Simulation summary

Ta(NMe2)5 adsorbed on Ge(100)-(2×1), with one H on each dimer atom, 0.78 intact molecules per nm² by r2SCAN+rVV10 (remark: at best metastable, as a reacted form is lower in r2SCAN+rVV10) => smallest interatomic distance between non-bonded adsorbate Ta and surface H atoms 3.00 Å, largest change in d(Ta–N) from the free to the adsorbed molecule 0.012 Å